| formula | symmetry | functional | result |
|---|---|---|---|
| GaCrTaO6 | P42nm | r²SCAN+U shifted to the HSE06 gap | refractive index extrapolated to infinite wavelength 2.42; high-frequency dielectric constant ε_∞ 5.84; 589 nm refractive index 2.74; zero-frequency electronic birefringence Δn(0) 0.029; birefringence at 589 nm 0.059; E_onset (direct absorption, α = 1/μm) 1.82 eV |
| thallium bismuth chromium oxide TlBiCr2O8 | P-3 | r²SCAN shifted to the HSE06 gap | refractive index extrapolated to infinite wavelength 2.21; high-frequency dielectric constant ε_∞ 4.88; 589 nm refractive index 2.35; zero-frequency electronic birefringence Δn(0) 0.008; birefringence at 589 nm 0.027; reciprocal dispersive power 9.9 |
| francium zirconium iodide Fr2ZrI6 | Fm-3m | r²SCAN+rVV10 shifted to the HSE06 gap | refractive index extrapolated to infinite wavelength 2.13; high-frequency dielectric constant ε_∞ 4.56; 589 nm refractive index 2.32; E_onset (direct absorption, α = 1/μm) 2.82 eV; calculated absorption onset energy minus bandgap 0.18 eV; E_onset (direct absorption, α = 10/μm) 2.97 eV |
| cesium osmium fluoride Cs3OsF7 | P4/mbm | r²SCAN shifted to the HSE06 gap | refractive index extrapolated to infinite wavelength 1.55; high-frequency dielectric constant ε_∞ 2.41; 589 nm refractive index 1.57; zero-frequency electronic birefringence Δn(0) 0.007; birefringence at 589 nm 0.008; E_onset (direct absorption, α = 1/μm) 6.24 eV |